Computed values

crystal & symmetry & case & functional & surface formation energy [J/m^2] \\
\hline
Zr3Re5Os & R-3 & (2-1-13) surface & r2SCAN & 3.00 \\